{"formula": "AgBiSn", "sg": "I4mm", "xc": "r2SCAN+rVV10", "density [g/cm³]": 9.696, "mean distance to the nearest neighbour [Å]": 3.047}
{"formula": "MgO6Ta2", "sg": "Cmmm", "xc": "DFT-r2SCAN", "density [g/cm³]": 7.742, "mean distance to the nearest neighbour [Å]": 1.951, "lattice constant a [Å]": 6.607, "lattice constant b [Å]": 6.724, "lattice constant c [Å]": 9.312, "mean distance from the Mg site to its 6 nearest neighbours [Å]": 2.100}
{"formula": "GeSiTaZr2", "sg": "Pmc21", "xc": "PET-MAD-S 1.6 (machine-learned potential)", "remark": "without LO-TO splitting", "highest zone-center phonon frequency [cm⁻¹]": 389}
{"formula": "ordered Hf0.5Zr0.5IrCoPb", "sg": "P-4m2", "xc": "DFT-PBEsol", "lowest optical phonon at the zone centre (negative if imaginary) [cm⁻¹]": 67.03}